Computed values

When a Ta atom occupying a Ti lattice site in tetragonal Ti2Ru [#139] (1/18 substitution) is calculated with r²SCAN, the substitution energy is 0.06 eV.